Simulation summary

compound; space group; system; method; remark; result
HfZrO4; Pc; Cr on Hf's site, polar orthorhombic phase, Hf and Zr in alternate (001) planes, charge -1, spin 3/2, about C1 symmetry, nucleus: O with 1 Cr at 2.00 Å, 1 Hf at 2.03 Å and 1 Zr at 2.15 Å, 2.0 Å from the atom with the most spin; PBEsol on HSE06 geometries; the sign means little, as η is near 1; quadrupole coupling eQVzz/h of ¹⁷O 2.21 MHz
ferroelectric o-phase (Pca21) Hf0.5Zr0.5O2 (001) layer between two grounded W (110) contacts; -; 8 cation planes thick, ordered alloy, bcc W strained to fit the film, abrupt single-domain model, polarization counted from cubic fluorite, with Zr in place of all the outermost cations at its top interface, polarized away from the top interface; TASK on r2SCAN+rVV10 geometries; not checked against measurements; out-of-plane electric field in the film (negative if it opposes the polarization) 2.8 MV/cm